rev-vdW-DF2 on r2SCAN+rVV10 geometries gives the reaction Si-CH3 + HF → Si-F + CH4 of one molecule with one Si-CH3 bond in amorphous Si₃₆N₂₂C₂₈H₅₄ (SiCN:H, [H] = 39 at.%) (a single 1.85 Å bond, picked for its low product energy, between the attacked Si (bound to 2 N, 2 C) and the leaving C (bound to 3 H, 1 Si, angles to the bond 108°, 110°, 114°)) (remark: not checked against measurements; the glass is a bond-switching model) an energy of the pre-reaction complex relative to the gas-phase molecule and the bare glass of -0.03 eV.